First-principles data

At the r²SCAN level, the (011) surface of Sr2Ga6O11 (space group Pnnm) (remark: may be polar) shows a surface energy γ of 1.4 J/m². At the r²SCAN level, B2 nickel monosilicide shows a ρ of 6.57 g/cc, a cohesive energy (E<sub>coh</sub>) of 4.90 eV atom⁻¹ and a Fermi-level density of states of 0.212 per eV per atom. As measured, NiSi (B31 (MnP type), Pnma) has a density of 5.86 g/cm³. At the HSE level, Zn2AuGaO4 (space group I-42m) shows a calculated smallest direct gap of 1.07 eV. At the r²SCAN level, the neutral point defect Va<sub>Hf</sub> in TiHfBa<sub>2</sub>O<sub>6</sub> (space group P4mm) (Hf-rich) shows an E<sub>form</sub> of 15.5 eV.